Relaxed structures from a DFT study of interstitial O near the interface of amorphous Hf0.5Zr0.5O2 on amorphous SiO2

They can include metastable forms and reference structures, such as a clean host or a free molecule. Learned potentials proposed many of the starting structures, and made any amorphous part.

A periodic cell (Hf20O151Si35Zr20, charge -2), relaxed in r2SCAN:
226
Lattice="11 0 0 0 11 0 0 0 24.4819" pbc="T T T"
O 7.032 3.721 0.063
Si 7.952 2.372 0.194
Hf 8.034 7.405 0.177
Zr 3.339 10.822 0.216
O 1.223 3.279 0.569
O 0.782 8.776 0.67
O 6.96 1.275 0.897
Hf 4.309 7.634 0.926
O 9.276 2.798 1.066
Zr 10.565 4.623 1.184
O 6.237 8.031 1.235
O 1.665 0.259 1.323
O 8.675 5.788 1.369
O 8.981 8.728 1.506
Zr 7.239 10.138 1.528
Hf 10.792 10.484 1.505
O 3.939 0.969 1.889
O 3.567 9.349 1.866
O 8.947 0.204 2.063
Zr 2.145 2.136 2.157
O 0.531 5.93 2.347
O 3.304 6.773 2.436
O 4.059 3.41 2.514
Hf 5.586 2.014 2.731
O 0.097 1.386 2.81
O 7.335 3.009 2.916
O 5.832 10.92 2.941
Hf 7.775 4.993 3.044
O 0.159 9.192 3.109
Hf 9.229 1.961 3.175
O 9.708 4.164 3.219
Hf 1.536 7.634 3.294
O 5.863 5.563 3.39
O 7.537 9.291 3.431
O 1.387 3.494 3.475
Zr 3.652 10.516 3.512
Zr 3.907 5.133 3.637
Zr 9.305 8.359 3.611
O 2.49 1.105 4.018
O 8.215 6.671 4.138
Zr 0.237 5.041 4.432
O 2.707 8.801 4.449
O 8.221 0.721 4.5
O 2.126 6.04 4.602
O 10.874 7.147 4.585
O 5.337 1.804 4.676
Zr 6.643 10.303 4.934
Hf 1.152 2.122 5.19
O 9.975 2.5 5.234
O 4.657 10.245 5.173
O 3.74 3.932 5.271
O 7.438 4.452 5.271
O 6.141 8.307 5.417
O 4.506 6.319 5.543
Zr 6.572 6.37 5.539
O 0.238 0.295 5.595
O 9.294 9.047 5.563
O 1.202 4.024 5.902
O 9.989 5.321 6.099
Hf 4.151 8.407 6.117
Zr 9.218 0.451 6.259
Hf 4.416 2.381 6.412
Zr 8.752 3.717 6.559
Hf 2.731 5.253 6.625
Zr 9.861 7.312 6.628
O 2.4 1.761 6.783
O 7.351 10.738 6.803
O 7.88 6.816 7.05
O 2.95 9.879 6.962
Zr 1.022 10.104 6.974
O 0.645 8.153 7.229
O 4.953 0.726 7.432
O 8.497 1.896 7.45
O 3.16 7.121 7.481
O 5.994 3.059 7.564
O 10.114 10.404 7.835
O 3.495 3.875 7.937
O 1.183 5.599 7.94
O 5.055 8.909 7.859
O 0.072 2.961 8.1
Zr 6.756 1.082 8.41
O 8.73 4.506 8.382
O 5.64 5.984 8.367
O 1.501 0.075 8.714
Hf 3.829 10.568 8.712
O 9.797 6.827 8.842
Zr 1.657 2.105 8.969
Hf 1.721 7.373 8.969
Zr 10.709 4.662 9.107
Hf 7.771 6.28 9.127
Hf 5.164 4.132 9.185
Hf 4.828 7.659 9.402
O 3.121 8.857 9.546
O 8.271 0.152 9.633
O 6.904 8.002 9.595
O 5.741 10.731 9.648
O 3.529 1.465 9.684
Zr 10.314 10.557 9.809
O 0.486 8.789 9.898
O 6.177 2.457 10.107
O 3.288 6.347 10.119
O 6.77 4.906 10.235
O 0.736 6.058 10.331
O 1.232 3.608 10.454
O 0.175 1.241 10.557
Zr 7.216 9.698 10.723
O 9.541 3.865 10.849
O 4.016 3.914 10.928
O 9.281 9.267 11.01
Zr 10.389 7.495 11.07
O 8.608 6.546 11.195
O 5.167 8.625 11.284
Hf 4.453 1.895 11.468
Hf 7.598 3.555 11.471
Hf 2.39 5.225 11.552
Hf 10.84 2.682 11.919
O 4.231 10.992 11.951
O 8.805 1.988 12.422
O 1.071 7.017 12.414
Si 4.419 9.485 12.438
O 7.292 10.77 12.367
O 2.705 2.129 12.473
O 6.312 2.205 12.686
O 7.549 4.987 12.761
Si 8.189 6.515 12.941
O 7.267 7.896 12.883
O 3.05 8.793 12.984
Si 7.539 1.161 13.085
O 0.775 4.277 13.064
O 3.46 5.839 13.143
O 9.773 7.271 13.169
O 0.373 1.787 13.631
Si 1.952 1.504 13.764
Si 0.299 7.226 13.808
O 5.378 9.55 13.756
O 2.031 10.918 13.957
Si 6.421 8.403 14.19
Si 2.22 9.374 14.246
O 0.783 8.636 14.427
O 9.552 4.113 14.473
Si 4.33 5.978 14.475
Si 0.151 4.473 14.582
O 5.487 7.125 14.576
O 7.721 0.852 14.662
O 4.98 4.502 14.723
O 8.088 6.295 14.661
O 0.394 6.056 14.894
O 2.735 2.164 15.018
O 7.418 9.183 15.254
Si 8.425 4.9 15.381
O 3.046 9.203 15.621
Si 7.863 10.677 15.762
O 0.67 3.746 15.924
O 7.185 3.956 15.91
O 3.47 6.277 15.853
Si 5.57 3.883 16.092
O 4.96 2.392 16.372
O 9.368 10.761 16.393
Si 3.391 1.97 16.467
O 9.277 5.257 16.712
O 6.958 0.1 17.029
O 3.113 0.477 16.986
O 0.368 1.351 17.024
Si 3.32 9.892 17.04
Si 0.911 2.878 17.256
Si 4.15 6.153 17.319
O 4.969 4.744 17.354
O 2.517 2.888 17.495
O 4.838 9.741 17.485
Si 10.061 0.586 17.604
O 5.297 7.245 17.641
O 2.421 9.116 18.136
Si 6.173 10.273 18.148
Si 8.986 5.652 18.223
O 9.159 1.762 18.32
O 3.023 6.475 18.448
O 7.642 6.48 18.351
O 0.169 3.398 18.617
O 10.222 6.541 18.736
O 6.966 8.958 18.671
Si 6.446 7.428 18.751
O 10.429 10.565 18.811
O 8.746 4.3 19.069
Si 9.698 3.017 19.217
Si 2.619 7.888 19.174
O 5.946 0.231 19.424
O 1.24 7.671 19.935
Si 10.709 7.246 20.09
O 5.951 7.041 20.249
O 3.727 8.355 20.276
Si 9.861 10.194 20.287
O 9.862 8.587 20.429
O 8.353 10.726 20.469
Si 6.933 0.455 20.679
O 9.645 2.699 20.819
O 7.134 2.038 20.873
Si 4.743 7.514 21.228
O 10.529 6.173 21.289
O 10.787 10.903 21.407
Si 8.295 2.77 21.734
O 3.893 6.266 21.803
O 6.231 10.866 21.997
O 7.789 4.265 22.08
O 5.39 8.433 22.409
O 0.929 1.896 22.744
Si 0.36 0.361 22.84
O 5.204 4.252 22.773
Si 10.684 6.601 22.847
O 1.036 7.541 22.825
O 2.58 4.129 22.889
Si 3.868 5.15 22.997
Si 6.133 9.71 23.1
O 1.658 10.305 23.119
O 8.455 1.992 23.157
Si 6.704 4.649 23.24
O 9.449 7.483 23.317
Si 1.962 2.814 23.625
O 6.826 6.187 23.619
O 10.805 5.333 23.841
Si 1.554 8.725 23.762
O 7.513 9.361 23.864
O 3.161 8.646 23.996
O 10.409 0.094 24.087
O 3.122 1.79 24.096
O 3.94 5.94 24.393
O 5.28 10.293 24.36

A periodic cell (Hf20O151Si35Zr20, charge -2), relaxed in r2SCAN:
226
Lattice="11 0 0 0 11 0 0 0 24.4819" pbc="T T T"
O 7.027 3.722 0.111
Si 7.965 2.384 0.219
Hf 8.029 7.371 0.17
Zr 3.317 10.787 0.21
O 0.718 8.766 0.546
O 1.235 3.259 0.561
O 6.978 1.264 0.905
Hf 4.317 7.619 0.913
O 9.281 2.8 1.106
Zr 10.59 4.632 1.147
O 1.659 0.239 1.276
O 6.24 8.002 1.264
O 9.006 8.738 1.431
Hf 10.792 10.449 1.43
O 8.699 5.833 1.476
Zr 7.233 10.104 1.506
O 3.961 0.91 1.904
O 3.449 9.268 1.922
O 8.958 0.164 2.044
Zr 2.166 2.084 2.144
O 0.624 5.873 2.301
O 4.133 3.381 2.547
O 3.412 6.714 2.463
O 0.124 1.349 2.784
Hf 5.621 1.976 2.778
O 7.361 2.999 2.991
O 0.217 9.136 3.013
O 5.851 10.851 2.961
Hf 9.259 1.911 3.163
O 9.784 4.12 3.238
Hf 7.87 4.98 3.193
Hf 1.657 7.631 3.28
O 7.541 9.175 3.378
O 1.46 3.419 3.501
Zr 9.34 8.297 3.466
Zr 3.709 10.467 3.547
O 5.962 5.523 3.602
Zr 3.987 5.087 3.709
O 2.509 1.018 4.014
O 8.343 6.65 4.303
Zr 0.346 4.989 4.391
O 8.238 0.651 4.476
O 10.944 7.124 4.476
O 2.188 5.994 4.597
O 2.726 8.758 4.551
O 5.307 1.721 4.705
Zr 6.712 10.174 4.934
Hf 1.202 2.042 5.204
O 10.056 2.367 5.225
O 4.719 10.151 5.219
O 3.788 3.864 5.318
O 7.601 4.413 5.404
O 9.35 9.089 5.396
O 6.205 8.197 5.54
O 0.335 0.192 5.648
O 4.503 6.28 5.616
Zr 6.566 6.242 5.734
O 1.248 3.964 5.917
O 10.125 5.3 6.066
Zr 9.272 0.362 6.213
Hf 4.205 8.368 6.225
Zr 9.911 7.314 6.341
Hf 4.424 2.273 6.481
Zr 8.982 3.628 6.614
Hf 2.755 5.178 6.674
O 2.391 1.704 6.833
O 7.39 10.667 6.786
Zr 1.048 9.972 7.038
O 8.077 6.866 7.086
O 2.986 9.786 7.144
O 0.604 7.989 7.229
O 8.551 1.807 7.428
O 4.965 0.61 7.549
O 3.175 7.052 7.522
O 6.02 2.954 7.557
O 10.127 10.306 7.817
O 3.604 3.853 7.933
O 5.123 8.842 8.012
O 0.027 2.972 8.123
O 1.238 5.478 8.113
O 5.86 5.878 8.113
Zr 6.801 1.028 8.409
O 8.775 4.416 8.411
O 1.454 10.971 8.805
Hf 3.849 10.477 8.938
Zr 1.565 1.993 8.983
Hf 7.814 6.17 9.004
Hf 1.776 7.269 9.043
Hf 5.257 4.09 9.17
Zr 10.749 4.623 9.302
O 9.786 6.552 9.334
Hf 4.913 7.492 9.464
O 3.494 1.496 9.552
O 8.274 10.995 9.594
O 3.182 8.639 9.66
O 7.027 7.837 9.752
O 0.488 8.707 9.805
Zr 10.317 10.482 9.806
O 5.755 10.854 9.874
O 6.295 2.488 10.049
O 3.553 6.031 10.025
O 6.746 5.051 10.38
O 0.034 1.25 10.537
O 1.232 3.489 10.502
O 1.004 6.071 10.624
Zr 7.252 9.628 10.798
O 4.144 3.7 10.903
O 9.517 3.985 10.98
O 9.3 9.18 11.031
Zr 10.439 7.481 11.16
Hf 4.558 1.676 11.313
O 5.179 8.506 11.279
O 3.754 10.717 11.405
Hf 2.579 4.91 11.516
Hf 7.566 3.638 11.66
Hf 10.759 2.668 12.014
Si 4.221 9.421 12.234
O 9.034 6.532 12.257
O 8.787 1.99 12.434
O 7.517 10.708 12.401
O 3.026 2.064 12.547
O 6.239 1.98 12.558
O 0.624 7.755 12.684
O 7.282 8.226 13.044
Si 7.54 1.129 13.081
O 0.902 4.244 13.068
O 3.388 5.848 13.052
O 3.061 8.659 13.085
O 7.444 4.286 13.41
O 0.546 1.584 13.452
O 5.238 9.855 13.46
Si 8.462 7.236 13.585
Si 2.12 1.462 13.745
O 2.393 10.91 14.025
Si 6.153 8.697 14.134
Si 0.187 7.695 14.221
O 9.655 4.129 14.284
O 9.627 8.139 14.301
Si 4.241 6.085 14.396
O 5.277 7.353 14.363
Si 2.511 9.382 14.44
Si 0.184 4.622 14.531
O 7.591 0.954 14.682
O 4.929 4.646 14.697
O 7.856 6.292 14.716
O 0.366 6.203 14.8
Si 8.198 4.689 14.972
O 1.129 8.755 14.991
O 2.594 2.26 15.057
O 7.002 9.39 15.347
O 3.527 9.299 15.707
O 3.377 6.388 15.761
Si 7.606 10.833 15.841
O 7.064 3.838 15.886
O 0.664 3.91 15.902
Si 5.473 3.942 16.058
O 4.793 2.493 16.388
Si 3.248 2.032 16.502
O 9.086 5.097 16.463
O 9.098 10.832 16.491
O 0.144 1.479 16.941
O 2.997 0.513 16.971
O 6.643 0.287 17.053
Si 0.763 2.984 17.208
Si 4.09 6.271 17.218
Si 3.318 9.959 17.165
O 4.913 4.875 17.292
O 2.352 2.901 17.544
O 5.193 7.434 17.467
Si 9.909 0.672 17.62
Si 8.81 5.616 17.935
O 2.264 9.094 18.039
O 7.509 6.538 18.088
O 4.629 9.912 18.052
Si 6.107 10.411 18.283
O 9.019 1.802 18.404
O 2.987 6.511 18.379
O 6.975 9.062 18.546
O 0.006 3.514 18.551
O 10.028 6.505 18.575
Si 6.385 7.541 18.558
O 10.364 10.636 18.785
O 8.549 4.361 18.95
Si 2.486 7.884 19.104
Si 9.552 3.136 19.181
O 6.034 0.333 19.583
O 1.088 7.581 19.782
Si 10.546 7.19 19.93
O 5.849 7.166 20.057
O 3.527 8.335 20.284
O 9.779 8.579 20.309
Si 9.854 10.191 20.259
O 8.39 10.765 20.616
Si 6.997 0.533 20.834
O 9.622 2.884 20.801
O 7.157 2.119 20.992
Si 4.679 7.548 21.117
O 10.418 6.166 21.194
O 10.858 10.847 21.352
Si 8.332 2.885 21.785
O 3.954 6.245 21.754
O 6.26 10.957 22.145
O 7.798 4.361 22.16
O 5.361 8.486 22.283
O 0.965 1.883 22.709
Si 10.64 6.585 22.748
O 1 7.529 22.721
Si 0.395 0.347 22.784
O 5.193 4.226 22.81
O 2.587 4.118 22.873
Si 3.867 5.154 22.967
Si 6.106 9.682 23.098
O 1.694 10.296 23.073
O 8.533 2.079 23.192
Si 6.672 4.655 23.3
O 9.398 7.435 23.268
Si 1.98 2.799 23.613
O 6.736 6.191 23.701
Si 1.541 8.698 23.674
O 10.78 5.335 23.788
O 7.484 9.301 23.857
O 10.426 0.1 24.025
O 3.137 8.617 23.986
O 3.131 1.771 24.116
O 3.898 5.958 24.359
O 5.257 10.174 24.414

A periodic cell (Hf20O151Si35Zr20, charge -2), relaxed in r2SCAN:
226
Lattice="11 0 0 0 11 0 0 0 24.4819" pbc="T T T"
O 7.059 3.699 0.115
Si 8.016 2.377 0.224
Hf 8.014 7.364 0.159
Zr 3.277 10.76 0.279
O 0.728 8.685 0.471
O 1.209 3.29 0.563
O 7.05 1.241 0.918
Hf 4.307 7.591 0.935
O 9.323 2.794 1.122
Zr 10.593 4.669 1.161
O 1.557 0.271 1.31
O 6.225 8.005 1.251
Hf 10.78 10.302 1.301
O 9.031 8.736 1.403
O 8.68 5.835 1.47
Zr 7.274 10.118 1.508
O 3.962 0.879 1.921
O 3.402 9.262 1.938
O 9.077 0.161 2.041
Zr 2.211 2.14 2.14
O 0.596 5.946 2.308
O 4.185 3.352 2.524
O 3.409 6.701 2.49
Hf 5.654 1.962 2.805
O 0.236 1.616 3.031
O 7.39 2.989 3.01
O 0.236 9.12 2.97
O 5.87 10.837 2.963
Hf 9.289 1.924 3.173
O 9.802 4.152 3.244
Hf 7.853 4.989 3.208
Hf 1.683 7.659 3.307
O 7.559 9.162 3.34
O 1.665 3.613 3.449
Zr 9.357 8.294 3.47
O 5.931 5.47 3.616
Zr 3.726 10.481 3.578
Zr 3.926 5.032 3.722
O 2.566 1.055 4.025
O 8.351 6.651 4.286
O 8.239 0.636 4.447
Zr 0.345 5.05 4.383
O 10.956 7.173 4.51
O 2.18 6.039 4.643
O 2.733 8.8 4.576
O 5.299 1.72 4.716
Zr 6.742 10.132 4.936
Hf 1.139 2.056 5.095
O 4.747 10.153 5.243
O 9.994 2.385 5.264
O 3.785 3.861 5.364
O 7.609 4.425 5.417
O 9.287 9.094 5.388
O 6.203 8.173 5.537
O 0.281 0.208 5.572
O 4.483 6.274 5.628
Zr 6.533 6.212 5.763
O 1.215 3.947 5.879
O 10.128 5.345 6.067
Zr 9.233 0.418 6.221
Hf 4.205 8.366 6.243
Zr 9.9 7.352 6.36
Hf 4.362 2.224 6.484
Zr 9.003 3.665 6.634
Hf 2.721 5.169 6.688
O 2.312 1.633 6.789
O 7.37 10.693 6.78
Zr 1.064 10.104 7.015
O 8.069 6.875 7.091
O 0.584 8.103 7.223
O 2.976 9.753 7.185
O 8.482 1.859 7.435
O 3.154 7.046 7.516
O 4.929 0.586 7.579
O 5.907 2.964 7.569
O 10.143 10.403 7.804
O 3.462 3.783 7.981
O 5.114 8.833 8.035
O 0.013 3.016 8.124
O 1.183 5.532 8.068
O 5.861 5.868 8.083
Zr 6.753 1.062 8.426
O 8.778 4.438 8.439
O 1.473 0.017 8.818
Zr 1.602 2.053 8.936
Hf 7.805 6.176 9.007
Hf 1.701 7.349 8.955
Hf 3.822 10.457 8.984
Hf 5.173 4.115 9.2
Zr 10.745 4.652 9.315
O 9.787 6.588 9.335
Hf 4.911 7.47 9.479
O 8.246 0.009 9.583
O 3.493 1.488 9.567
O 3.164 8.575 9.686
O 7.024 7.845 9.76
O 0.465 8.777 9.797
Zr 10.301 10.539 9.804
O 5.732 10.881 9.922
O 6.274 2.511 10.043
O 3.692 5.898 9.984
O 6.717 5.062 10.373
O 0.029 1.294 10.527
O 1.238 3.533 10.486
O 1.06 6.147 10.585
Zr 7.247 9.637 10.802
O 4.128 3.652 10.959
O 9.512 4.012 10.986
O 9.296 9.215 11.03
Zr 10.454 7.529 11.157
Hf 4.554 1.638 11.323
O 5.165 8.483 11.288
O 3.702 10.666 11.38
Hf 2.595 4.928 11.492
Hf 7.551 3.643 11.638
Hf 10.756 2.688 12.011
O 9.057 6.561 12.248
Si 4.196 9.396 12.235
O 8.785 1.999 12.415
O 7.522 10.711 12.409
O 6.243 1.984 12.549
O 3.031 1.986 12.565
O 0.617 7.799 12.696
O 3.396 5.868 13.03
O 7.283 8.232 13.03
Si 7.545 1.139 13.072
O 0.913 4.253 13.054
O 3.062 8.638 13.121
O 7.445 4.295 13.387
O 5.228 9.863 13.438
O 0.529 1.594 13.45
Si 8.468 7.249 13.577
Si 2.097 1.43 13.755
Si 6.153 8.709 14.115
O 2.33 10.876 14.051
Si 0.178 7.701 14.231
O 9.658 4.119 14.265
O 9.62 8.154 14.313
Si 4.246 6.096 14.378
O 5.286 7.362 14.355
Si 0.185 4.62 14.514
Si 2.505 9.359 14.474
O 7.588 0.976 14.675
O 4.926 4.652 14.675
O 7.865 6.293 14.699
O 0.347 6.2 14.782
Si 8.199 4.687 14.948
O 1.137 8.716 15.038
O 2.578 2.231 15.064
O 7.002 9.405 15.324
O 3.382 6.397 15.745
O 3.539 9.307 15.728
Si 7.607 10.844 15.823
O 7.062 3.836 15.859
O 0.672 3.917 15.886
Si 5.473 3.943 16.033
O 4.793 2.495 16.367
O 9.083 5.085 16.446
Si 3.251 2.028 16.503
O 9.102 10.845 16.465
O 0.153 1.486 16.922
O 6.645 0.281 17.042
O 3.012 0.516 17.002
Si 0.771 2.991 17.191
Si 4.096 6.273 17.201
Si 3.332 9.961 17.191
O 4.92 4.878 17.269
O 2.358 2.91 17.536
O 5.193 7.44 17.461
Si 9.919 0.673 17.595
Si 8.803 5.602 17.918
O 7.498 6.518 18.075
O 2.277 9.091 18.059
O 4.641 9.914 18.082
Si 6.128 10.404 18.28
O 9.037 1.792 18.403
O 2.996 6.5 18.366
O 0.013 3.519 18.534
O 6.993 9.051 18.534
O 10.018 6.498 18.555
Si 6.388 7.535 18.55
O 10.375 10.616 18.74
O 8.552 4.349 18.938
Si 2.491 7.864 19.105
Si 9.566 3.133 19.171
O 6.089 0.331 19.576
O 1.089 7.54 19.765
Si 10.542 7.174 19.911
O 5.855 7.165 20.052
Si 9.893 10.185 20.225
O 3.519 8.304 20.3
O 9.799 8.576 20.29
O 8.447 10.774 20.626
Si 7.043 0.526 20.833
O 9.65 2.89 20.794
O 7.194 2.112 21.002
Si 4.69 7.535 21.124
O 10.387 6.158 21.179
O 10.945 10.839 21.276
Si 8.369 2.883 21.787
O 3.985 6.226 21.776
O 6.295 10.95 22.134
O 7.818 4.352 22.163
O 5.369 8.486 22.28
Si 0.43 0.319 22.733
O 0.991 1.859 22.715
Si 10.626 6.588 22.729
O 1.005 7.512 22.651
O 5.21 4.194 22.827
O 2.604 4.096 22.883
Si 3.888 5.129 22.982
Si 6.09 9.695 23.101
O 1.728 10.273 23.061
O 8.588 2.085 23.196
Si 6.69 4.63 23.305
O 9.392 7.45 23.258
Si 1.968 2.799 23.639
Si 1.578 8.656 23.61
O 6.74 6.17 23.696
O 10.774 5.356 23.788
O 10.415 0.019 23.923
O 7.461 9.312 23.881
O 3.153 8.575 23.988
O 3.092 1.785 24.226
O 3.914 5.927 24.381
O 5.213 10.216 24.381

A periodic cell (Hf20O151Si35Zr20), relaxed in r2SCAN:
226
Lattice="11 0 0 0 11 0 0 0 24.4819" pbc="T T T"
O 7.065 3.729 0.073
Hf 8.03 7.366 0.138
Si 8.009 2.403 0.196
Zr 3.294 10.765 0.257
O 0.761 8.707 0.475
O 1.208 3.298 0.557
O 7.034 1.29 0.933
Hf 4.316 7.596 0.934
O 9.318 2.82 1.097
Zr 10.621 4.67 1.172
O 6.235 7.99 1.214
O 1.587 0.273 1.294
Hf 10.795 10.321 1.287
O 9.063 8.756 1.367
O 8.695 5.902 1.528
Zr 7.284 10.116 1.477
O 3.986 0.883 1.898
O 3.396 9.26 1.937
O 9.072 0.178 1.99
Zr 2.239 2.139 2.09
O 0.64 5.939 2.32
O 4.219 3.362 2.503
O 3.429 6.707 2.511
Hf 5.688 1.952 2.714
O 5.861 10.803 2.943
O 0.234 1.592 2.999
O 7.397 3.021 2.999
O 0.234 9.125 2.964
Hf 9.279 1.929 3.119
O 9.821 4.164 3.243
Hf 7.88 5.001 3.235
Hf 1.681 7.671 3.301
O 7.55 9.11 3.278
O 1.677 3.593 3.438
Zr 9.358 8.255 3.393
Zr 3.733 10.477 3.559
Zr 3.957 5.035 3.688
O 5.952 5.486 3.658
O 2.572 1.048 3.97
O 8.209 0.614 4.368
Zr 0.375 5.042 4.389
O 8.366 6.654 4.359
O 10.954 7.16 4.479
O 5.354 1.693 4.648
O 2.744 8.794 4.579
O 2.199 6.026 4.671
Zr 6.725 10.083 4.866
Hf 1.134 2.03 5.014
O 10.014 2.366 5.202
O 9.247 9.109 5.299
O 4.724 10.178 5.271
O 3.889 3.889 5.38
O 7.647 4.423 5.446
O 6.169 8.158 5.489
O 0.315 0.19 5.653
O 4.469 6.304 5.652
Zr 6.528 6.202 5.764
O 1.276 3.907 5.872
Zr 9.238 0.364 6.092
O 10.181 5.349 6.104
Hf 4.162 8.378 6.223
Zr 9.837 7.367 6.298
Hf 4.455 2.18 6.362
Zr 9.073 3.643 6.62
Hf 2.771 5.182 6.646
O 2.436 1.634 6.65
O 7.317 10.655 6.729
O 8.059 6.81 7.13
O 8.423 1.83 7.216
O 0.525 8.058 7.189
Zr 0.912 10.117 7.204
O 2.846 9.717 7.406
O 4.898 0.582 7.604
O 5.963 2.903 7.574
O 3.213 7.012 7.58
O 9.853 10.276 7.76
O 3.461 3.691 7.975
O 5.133 8.741 7.966
O 0.021 3.05 8.06
O 1.282 5.52 8.103
O 5.865 5.766 8.104
Zr 6.801 0.968 8.275
O 8.799 4.265 8.534
Zr 1.85 2.25 8.576
O 0.902 0.459 8.698
Hf 1.683 7.429 8.878
Hf 7.828 6.066 9.024
Hf 4.061 10.333 9.034
Hf 5.212 4.011 9.173
Zr 10.826 4.628 9.293
O 9.811 6.521 9.332
Hf 4.909 7.358 9.425
O 3.308 1.202 9.586
O 8.429 1.136 9.72
O 3.204 8.503 9.738
O 0.45 8.942 9.687
O 6.101 10.454 9.682
Zr 10.118 10.782 9.762
O 6.932 7.595 9.893
O 5.956 2.244 10.099
O 3.886 5.772 10.095
O 6.9 4.642 10.238
O 1.326 3.541 10.363
O 1.129 6.307 10.599
Hf 7.946 2.903 10.679
O 3.744 3.479 10.671
O 9.065 9.258 10.715
O 9.797 3.707 10.979
Zr 10.446 7.681 11.02
Zr 7.065 9.361 11.105
O 10.85 0.91 11.161
O 5.111 8.299 11.387
O 3.932 10.575 11.36
Hf 4.168 1.629 11.515
Hf 2.609 5.105 11.604
Hf 0.239 2.631 11.948
O 4.278 3.802 12.024
O 8.991 6.633 12.023
Si 4.194 9.29 12.304
O 7.439 10.876 12.283
O 2.329 1.808 12.412
O 7.813 2.44 12.545
O 0.37 7.908 12.722
O 5.436 1.436 12.998
O 1.026 4.344 13.051
O 7.27 8.193 13.113
O 2.912 8.755 13.114
Si 7.01 1.16 13.159
O 3.353 6.066 13.17
Si 8.405 7.046 13.447
O 5.247 9.726 13.49
O 0.273 1.946 13.843
Si 1.782 1.409 13.922
O 1.816 10.84 14.142
O 9.623 4.15 14.347
O 7.695 5.86 14.276
Si 0.067 7.588 14.268
Si 6.172 8.663 14.27
O 9.462 7.784 14.443
Si 0.225 4.535 14.505
Si 4.256 6.098 14.498
Si 2.28 9.36 14.489
O 5.342 7.323 14.555
O 7.441 0.916 14.698
O 4.986 4.649 14.683
O 0.417 6.111 14.762
O 2.756 2.127 14.973
O 1.004 8.592 15.103
Si 8.382 4.742 15.233
O 7.038 9.384 15.431
O 3.409 9.364 15.645
O 7.174 3.801 15.8
O 0.678 3.858 15.898
O 3.434 6.333 15.893
Si 7.662 10.852 15.869
Si 5.56 3.923 16.026
O 4.915 2.461 16.325
O 9.215 10.897 16.358
Si 3.37 2.002 16.461
O 9.106 5.407 16.516
O 3.089 0.531 17.042
O 0.306 1.429 16.962
Si 3.369 9.958 17.145
O 6.852 0.291 17.191
Si 0.883 2.95 17.21
O 5.057 4.825 17.299
Si 4.191 6.209 17.326
O 2.488 2.946 17.444
Si 10.007 0.651 17.562
O 5.303 7.358 17.577
O 4.782 9.848 17.836
Si 8.919 5.705 18.084
O 2.38 9.074 18.066
O 7.606 6.548 18.324
Si 6.18 10.382 18.323
O 9.15 1.804 18.351
O 3.095 6.472 18.491
O 0.153 3.479 18.566
O 10.184 6.547 18.612
Si 6.439 7.531 18.714
O 7.024 9.043 18.675
O 10.367 10.565 18.712
O 8.704 4.333 18.9
Si 9.69 3.099 19.176
Si 2.592 7.883 19.155
O 5.972 0.267 19.638
O 1.195 7.618 19.851
Si 10.657 7.228 19.99
O 5.899 7.13 20.193
Si 9.886 10.2 20.219
O 3.629 8.384 20.313
O 9.851 8.592 20.349
O 8.417 10.77 20.566
Si 7.015 0.52 20.824
O 9.689 2.857 20.793
O 7.211 2.107 20.931
O 10.458 6.163 21.204
Si 4.712 7.566 21.206
O 10.922 10.899 21.256
Si 8.375 2.862 21.751
O 3.936 6.291 21.83
O 7.83 4.338 22.109
O 6.326 10.994 22.178
O 5.386 8.52 22.352
Si 0.441 0.338 22.714
O 1.011 1.875 22.701
O 1.048 7.502 22.68
O 5.215 4.233 22.78
Si 10.662 6.596 22.757
O 2.607 4.12 22.891
Si 3.889 5.149 22.995
O 1.737 10.283 23.033
Si 6.118 9.735 23.135
O 8.561 2.07 23.172
Si 6.706 4.646 23.246
O 9.429 7.47 23.26
Si 1.974 2.817 23.628
O 6.788 6.185 23.633
Si 1.602 8.675 23.608
O 10.78 5.362 23.814
O 10.438 0.039 23.915
O 7.498 9.338 23.89
O 3.182 8.606 23.982
O 3.096 1.813 24.244
O 3.942 5.917 24.412
O 5.262 10.253 24.433
